DFT results

With PET-MAD-S 1.6 (machine-learned potential), we obtain for In3Al3As2Sb4 (space group #156) a c44 of 21.73 GPa, a VRH Poisson's ratio of 0.290, an estimated Vickers hardness (empirical correlation) of 3.708 GPa, a longitudinal sound speed in the polycrystalline material of 4.113 km/s, an isotropic aggregate VS of 2.237 km/s and a θD from elastic constants of 239.2 K. Calculations on Al8Se5S3 (space group Pm) (+2.4% biaxial strain in the (001) plane) with optB88-vdW yield an electron effective mass of 0.47 m_e. With r2SCAN+rVV10, we obtain for NbWSe3Te (space group #156) ((0001)-plane biaxial strain: -3%) a DOS within ~0.2 eV of EF of 0.792 states/eV per atom, a strain energy Es of 26.23 meV per atom and a mean in-plane stress σ∥ (positive = tensile) of -5.755 GPa. Calculations on CuZr (space group Pm-3m) (-1% uniaxial strain along [110]) with PBE+rVV10L yield a DOS within ~0.2 eV of EF of 1.353 states/eV per atom and a mean carrier speed at the Fermi energy of 2.989 10⁵ m/s. Calculations on Mg6P3As (space group #166) with GGA-PBEsol yield a harmonic average of the effective mass of holes over crystal directions of 0.495 m_e. With EAM (force field), we obtain for WNi (space group #166) (remark: doubtful: the cell is unstable against strain in DFT) a bulk modulus K of 136 GPa. With rigid-ion Morse (force field), we obtain for Ba2TiSnO6 (space group #225) ((001)-plane biaxial strain: +0.8%) a strain energy Es of 1.260 meV per atom and a mean in-plane stress σ∥ (positive = tensile) of 1.862 GPa. Calculations on TiCrC2 (space group Fd-3m) with SevenNet-0 (machine-learned potential) yield a cell volume per atom of 9 A^3/atom.